## Hf6S6Te5Se in P31m, #157
PET-OMAD-S (machine-learned potential) results
remark: doubtful: it includes the strain energy of another functional's geometry
mixing enthalpy with respect to P-3m1 HfSSe and P-3m1 HfSTe: -0.056 meV atom⁻¹